Crystal	Space group	Method	Bulk elastic modulus [GPa]
KO2Ta	#194	DFT-r2SCAN	163
Fe19Ga3GeTe4	#25	DFT-r2SCAN	102